cubic perovskite lead metastannate, at a pressure of 3 GPa
functional: PBEsol
remark: without LO-TO splitting
highest-frequency Γ mode without LO–TO splitting: 704 cm⁻¹

Bi3Sr5 [P6_3/mcm, no. 193]
functional: revTPSS
electronic density of states near the Fermi level (within about 0.4 eV): 0.313 states/eV per atom

WAsBr, sheet
functional: HSE06@PBE
calculated E_gap: 1.40 eV

Sn3Na [Pm-3m, no. 221]
functional: MACE-MPA-0 (machine-learned potential)
lowest q = 0 optical phonon frequency ν_opt (minus sign if imaginary): 46.76 cm⁻¹